Computed values

| Crystal | Space group | Theory | Result |
|---|---|---|---|
| rhombohedral Al$_{4}$MnPt$_{2}$ | R$\bar{3}$m | MACE-MPA-0 (machine-learned potential) | Hill-averaged shear modulus G$_{H}$ 66.50 GPa; VRH Young's modulus 171.8 GPa; C11 235.8 GPa; C12 100.1 GPa; C13 77.50 GPa; C33 256.2 GPa |
| monoclinic HfNiPt$_{2}$Si$_{4}$ | Pm | HSE03 | density of electronic states g(E) within roughly 0.4 eV on either side of the Fermi level 0.273 states/eV per atom |